{"compound": "Nb5IrB4", "space_group": "No. 59", "method": "r2SCAN", "bulk modulus [GPa]": 266}
{"compound": "Cu2ZrSe3", "space_group": "C2/m", "method": "r2SCAN", "volume [Å³ per atom]": 21.2}
{"compound": "InAlO3", "space_group": "No. 161", "method": "r2SCAN", "volume [Å³ per atom]": 10.2}
{"compound": "MgRh2Ge2", "space_group": "No. 164", "method": "r2SCAN", "formation energy [eV per atom]": -0.46}